Simulation summary

r²SCAN+rVV10 gives cubic Rb2UNpSe6 (Fm-3m, no. 225) a Rb 4p PDOS per atom integrated over occupied states of 6.0, a band center ε_4p − E_VBM of occupied Rb states of -10.84 eV, a U 6d PDOS per atom integrated over occupied states of 2.9, a U 5f PDOS per atom integrated over occupied states of 2.9, a band center ε_5f − E_VBM of occupied U states of -1.67 eV and a Np 6d PDOS per atom integrated over occupied states of 2.5. r2SCAN gives monoclinic Sc2HfTiN4 (P2/m, no. 10) a Sc 3d PDOS per atom integrated over occupied states of 1.5, a centroid of the occupied Sc 3d PDOS (EF = 0) of -4.16 eV, a Hf 5d PDOS per atom integrated over occupied states of 2.2, a centroid of the occupied Hf 5d PDOS (EF = 0) of -4.92 eV, a Ti 3d PDOS per atom integrated over occupied states of 2.4 and a centroid of the occupied Ti 3d PDOS (EF = 0) of -3.71 eV. r2SCAN predicts that triclinic TiV3Mo3 (P-1, no. 2) has a Ti 3d PDOS per atom integrated over occupied states of 2.9, a centroid of the occupied Ti 3d PDOS (EF = 0) of -1.59 eV, a V 3d PDOS per atom integrated over occupied states of 3.9, a centroid of the occupied V 3d PDOS (EF = 0) of -1.48 eV, a Mo 4d PDOS per atom integrated over occupied states of 5.4 and a centroid of the occupied Mo 4d PDOS (EF = 0) of -2.23 eV. r²SCAN+rVV10 gives monoclinic KAg2CuTe2 (C2/m, no. 12) a Te 5s PDOS per atom integrated over occupied states of 1.8, a band center ε_5s − E_VBM of occupied Te states of -11.61 eV, a Te 5p PDOS per atom integrated over occupied states of 4.9 and a band center ε_5p − E_VBM of occupied Te states of -2.95 eV. r2SCAN gives tetragonal LaNi4Al8 (I4/mmm, no. 139) an Al 3p PDOS per atom integrated over occupied states of 2.3 and a centroid of the occupied Al 3p PDOS (EF = 0) of -4.01 eV. r2SCAN gives monoclinic NbV3Ru6 (P21/m, no. 11) a Nb 4d PDOS per atom integrated over occupied states of 4.1, a centroid of the occupied Nb 4d PDOS (EF = 0) of -2.89 eV, a V 3d PDOS per atom integrated over occupied states of 3.8, a centroid of the occupied V 3d PDOS (EF = 0) of -2.91 eV, a Ru 4d PDOS per atom integrated over occupied states of 7.3 and a centroid of the occupied Ru 4d PDOS (EF = 0) of -3.21 eV. r2SCAN gives monoclinic NbP3O9 (Cc, no. 9) a Nb 4d PDOS per atom integrated over occupied states of 3.1, a band center ε_4d − E_VBM of occupied Nb states of -3.29 eV, a P 3p PDOS per atom integrated over occupied states of 0.8, a band center ε_3p − E_VBM of occupied P states of -8.49 eV, an O 2p PDOS per atom integrated over occupied states of 4.6 and a band center ε_2p − E_VBM of occupied O states of -6.77 eV. r2SCAN gives tetragonal LaRuGe (I4/mmm, no. 139) a La 5d PDOS per atom integrated over occupied states of 2.1, a centroid of the occupied La 5d PDOS (EF = 0) of -2.40 eV, a La 4f PDOS per atom integrated over occupied states of 0.2, a centroid of the occupied La 4f PDOS (EF = 0) of -1.88 eV, a Ru 4d PDOS per atom integrated over occupied states of 7.3 and a centroid of the occupied Ru 4d PDOS (EF = 0) of -2.33 eV. r2SCAN predicts that tetragonal Rh4AuGa3 (P4/mmm, no. 123) has a Ga 4p PDOS per atom integrated over occupied states of 2.0 and a centroid of the occupied Ga 4p PDOS (EF = 0) of -4.24 eV. r2SCAN predicts that Sr2In2Sn (C2/m) has a Sn 5p PDOS per atom integrated over occupied states of 3.3 and a centroid of the occupied Sn 5p PDOS (EF = 0) of -2.24 eV. r2SCAN gives hexagonal PuOs3B2 (P6/mmm, no. 191) a B 2p PDOS per atom integrated over occupied states of 2.5 and a centroid of the occupied B 2p PDOS (EF = 0) of -4.49 eV. r2SCAN predicts that Pb3P4O13 (P-1) has an O 2p PDOS per atom integrated over occupied states of 5.0 and a band center ε_2p − E_VBM of occupied O states of -3.12 eV. r2SCAN predicts that monoclinic Ca3Sn2Si4O14 (C2/c, no. 15) has a Sn 5s PDOS per atom integrated over occupied states of 1.1, a band center ε_5s − E_VBM of occupied Sn states of -4.88 eV, a Sn 5p PDOS per atom integrated over occupied states of 1.0, a band center ε_5p − E_VBM of occupied Sn states of -4.45 eV, a Si 3p PDOS per atom integrated over occupied states of 0.9 and a band center ε_3p − E_VBM of occupied Si states of -5.95 eV. r2SCAN predicts that ScZrZnGa (F-43m) has a Sc 3d PDOS per atom integrated over occupied states of 2.0, a centroid of the occupied Sc 3d PDOS (EF = 0) of -1.69 eV, a Zr 4d PDOS per atom integrated over occupied states of 3.4, a centroid of the occupied Zr 4d PDOS (EF = 0) of -1.95 eV, a Zn 3d PDOS per atom integrated over occupied states of 9.9 and a centroid of the occupied Zn 3d PDOS (EF = 0) of -7.53 eV. r²SCAN+rVV10 gives K2PbHfTe4 (P2/m) a Te 5s PDOS per atom integrated over occupied states of 1.8, a band center ε_5s − E_VBM of occupied Te states of -10.81 eV, a Te 5p PDOS per atom integrated over occupied states of 4.7 and a band center ε_5p − E_VBM of occupied Te states of -2.26 eV. r²SCAN+U+rVV10 predicts that rhombohedral Rb2KCrI6 (R-3, no. 148) has an I 5p PDOS per atom integrated over occupied states of 5.5 and a band center ε_5p − E_VBM of occupied I states of -1.24 eV. r2SCAN gives orthorhombic Zr3AuS (Cmcm, no. 63) a Zr 4d PDOS per atom integrated over occupied states of 3.1, a centroid of the occupied Zr 4d PDOS (EF = 0) of -2.31 eV, an Au 5d PDOS per atom integrated over occupied states of 9.5, a centroid of the occupied Au 5d PDOS (EF = 0) of -5.30 eV, a S 3p PDOS per atom integrated over occupied states of 4.3 and a centroid of the occupied S 3p PDOS (EF = 0) of -6.09 eV. r2SCAN gives La4Zn3Sn (R-3m) a Sn 5s PDOS per atom integrated over occupied states of 1.4, a centroid of the occupied Sn 5s PDOS (EF = 0) of -7.18 eV, a Sn 5p PDOS per atom integrated over occupied states of 2.9 and a centroid of the occupied Sn 5p PDOS (EF = 0) of -1.75 eV. r2SCAN gives Nb2Ni2Rh (P4/mbm) a Nb 4d PDOS per atom integrated over occupied states of 4.3, a centroid of the occupied Nb 4d PDOS (EF = 0) of -2.98 eV, a Ni 3d PDOS per atom integrated over occupied states of 8.7, a centroid of the occupied Ni 3d PDOS (EF = 0) of -2.87 eV, a Rh 4d PDOS per atom integrated over occupied states of 8.2 and a centroid of the occupied Rh 4d PDOS (EF = 0) of -2.93 eV. r2SCAN gives monoclinic Au5In2 (C2/c, no. 15) an Au 5d PDOS per atom integrated over occupied states of 9.7, a centroid of the occupied Au 5d PDOS (EF = 0) of -4.68 eV, an In 5s PDOS per atom integrated over occupied states of 1.3, a centroid of the occupied In 5s PDOS (EF = 0) of -6.06 eV, an In 5p PDOS per atom integrated over occupied states of 2.4 and a centroid of the occupied In 5p PDOS (EF = 0) of -4.15 eV. r2SCAN predicts that tetragonal TaIr5Ga4 (P4/mmm, no. 123) has a Ga 4p PDOS per atom integrated over occupied states of 2.2 and a centroid of the occupied Ga 4p PDOS (EF = 0) of -5.46 eV. r2SCAN gives monoclinic La2Pd2Al (C2/c, no. 15) an Al 3p PDOS per atom integrated over occupied states of 2.1 and a centroid of the occupied Al 3p PDOS (EF = 0) of -2.06 eV. r2SCAN predicts that hexagonal Bi2Ge3O9 (P63/m, no. 176) has a Ge 4p PDOS per atom integrated over occupied states of 1.0, a band center ε_4p − E_VBM of occupied Ge states of -4.40 eV, an O 2p PDOS per atom integrated over occupied states of 5.0 and a band center ε_2p − E_VBM of occupied O states of -2.67 eV. r²SCAN+rVV10 predicts that triclinic C9H10N4O2S (P-1, no. 2) has a C 2p PDOS per atom integrated over occupied states of 2.7, a band center ε_2p − E_VBM of occupied C states of -5.41 eV, a H 1s PDOS per atom integrated over occupied states of 0.6, a band center ε_1s − E_VBM of occupied H states of -6.55 eV, an O 2p PDOS per atom integrated over occupied states of 4.4 and a band center ε_2p − E_VBM of occupied O states of -4.29 eV.